Q: What does DFT-PBEsol give for MgBe2Se3 (Cc)?
A: The direction-averaged optical dielectric constant is 5.753 and the direction-averaged n(0) is 2.399.

Task: estimate the DFT-PBEsol result for SrYAuSe3 (Cmcm) (remark: doubtful).
Answer: direction-averaged optical dielectric constant 8.835 and direction-averaged n(0) 2.973

Task: estimate the N12 result for MgZn2WN4 (I-42m).
Answer: direction-averaged optical dielectric constant 5.997, direction-averaged n(0) 2.449 and refractive index difference n_e − n_o 0.160

Task: estimate the DFT-PBEsol result for CsRb2Ag3AsP (R3m) (remark: doubtful).
Answer: direction-averaged optical dielectric constant 7.587 and direction-averaged n(0) 2.754

Task: estimate the DFT-PBEsol result for Pb3ZnSTe3 (Amm2) (remark: doubtful).
Answer: direction-averaged optical dielectric constant 17.91 and direction-averaged n(0) 4.232

Task: estimate the DFT-PBEsol result for BeZnS2 (Cm).
Answer: direction-averaged optical dielectric constant 5.713 and direction-averaged n(0) 2.390

Q: What does GAM give for magnesium orthogermanate (Mg2GeO4) (Fd-3m)?
A: The direction-averaged optical dielectric constant is 3.227, the direction-averaged n(0) is 1.796 and the refractive index difference n_e − n_o is 0.000.
When Mg2GeO4 (Fd-3m) is measured, the refractive index is 1.768 (spinel, at 589 nm).

Task: estimate the DFT-PBEsol result for CsRbNbVN4 (F-43m) (remark: doubtful).
Answer: direction-averaged optical dielectric constant 10.27 and direction-averaged n(0) 3.204

Q: What does DFT-PBEsol give for Zn2HfGeO6 (R3)?
A: The direction-averaged optical dielectric constant is 4.653, the direction-averaged n(0) is 2.157 and the refractive index difference n_e − n_o is -0.106.

Q: What does AK13 give for MgBe5NiO8 (Immm)?
A: The direction-averaged optical dielectric constant is 4.114 and the direction-averaged n(0) is 2.028.

Q: What does HLE16 give for Mg3LuSc2N3O3 (C2/m)?
A: The direction-averaged optical dielectric constant is 6.019 and the direction-averaged n(0) is 2.453.

Q: What does DFT-PBEsol give for Ba2H2Br3Cl (Pm)?
A: The direction-averaged optical dielectric constant is 3.430 and the direction-averaged n(0) is 1.852.